DFT results

[rev-vdW-DF2] the reaction WO2Br* → WOBr* + O* on W(110): W-O bond length in the transition state (breaking bond) = 3.10 Å, absolute value of the transition-state imaginary frequency, frozen slab = 163 1/cm, q_Bader(ads) at the TS = -1.66 e, zero-point energy correction to the forward activation energy = -0.01 eV
[rev-vdW-DF2] surface decomposition of WOI2* to WI2* + O* on the Si termination of tetragonal-phase WSi2(112) (remark: the saddle has no imaginary mode on a rigid slab; the barrier may be too low, as DFT didn't follow the whole path): W-O bond length in the transition state (breaking bond) = 3.23 Å, q_Bader(ads) at the TS = -1.77 e, zero-point energy correction to the forward activation energy = -0.02 eV